When a Ga-for-Si substitution (site 1 of 2) in Ti₂SiMoC₄ in P3m1 (1 out of 6) is calculated with HSE06, the ΔE_sub is 0.57 eV.
When the (110) surface of Ta3In in P4/mmm (9.6 Å film) is calculated with HSE06, the DOS within ~0.2 eV of E_F is 0.557 states/eV per atom.
When Ca substituting for Bi in GeBi2Te4 in R-3m (1 in 8) is calculated with r2SCAN+rVV10, the ΔE_sub is -2.46 eV.
When the (100) surface plane of La₂OSe₂ in Cmc2₁ (film 8.3 angstroms in thickness) is calculated with HSE06, the mean nearest-neighbour distance is 2.535 angstrom, the z_max − z_min of the slab's atomic positions is 8.323 angstrom and the shortest interatomic distance is 2.146 angstrom.
We ran r2SCAN+SOC on the (100) surface of HfCuSi2 in P4/nmm (3.7 Å film) and found that its workfunction is 4.02 eV.
We ran PET-OMat-S (machine-learned potential) on La₆NiSn₂ in Fm3̄m and found that its compression modulus is 36 GPa.
We ran r2SCAN on Ga substituting for In in Hg2InAlCl4 in Cm (1 in 4) and found that its unit cell dimension a is 6.130 angstrom, its unit-cell parameter b is 13.06 angstrom, its unit-cell edge length c is 6.298 angstrom, its average bond length at the dopant site (8 nearest neighbors) is 3.155 angstrom and its atomic volume change ΔΩ/Ω_0 is -1.683 %.
We ran HSE06 on a neutral Ge vacancy in Ti3VSi2Ge2 in Pmmm (32-atom cell) and found that its DOS within ~0.4 eV of E_F is 0.478 states/eV per atom.
When Cd₂HfSnO₆ in P2₁/c is calculated with PBEsol, the V/N is 12.2 Å3/atom.
When Ca3Mg3In2 in P-62m is calculated with r2SCAN, the DOS within ~0.4 eV of E_F is 0.581 states/eV per atom.
We ran SG4 on the (010) surface plane of Ga₅NPAs₃ in Cm (film 5.7 angstroms in thickness) and found that its ionisation energy is 5.20 eV.
When a neutral vacancy on the Se sublattice (site 3 of 4) in Ba₂SiSe₅ in Cm (32-atom host supercell, chemical potentials taken from the elemental phases) is calculated with r2SCAN+SOC (remark: doubtful: it includes the strain energy of another functional's geometry), the energy of formation is 0.23 eV.
We ran r2SCAN on the (110) surface plane of Mn₂CoAl in P4mm (film 6.0 angstroms in thickness) (remark: doubtful: a reported test of magnetic order or of stability may not show what is said of it) and found that its net magnetization is 2.19 Bohr magnetons per atom.
When the (101) surface plane of Zr₄IrPt in P4/mcc (film 6.3 angstroms in thickness) is calculated with PET-MAD-S 1.6 (machine-learned potential), the γ_surf is 1.85 J/m².
We ran r2SCAN on an In-for-Mg substitution in ordered Mg₀.₅Zn₀.₅Se in I4̄2d (1 out of 8) and found that its calculated largest E_g near the Fermi energy is 1.894 eV and its calculated occupied-unoccupied gap is 0.000 eV.
We ran PBEsol on a neutral In-on-Y antisite in YScInN3 in P2/m (24-atom cell, from the pure elements) and found that its energy of formation is 3.98 eV.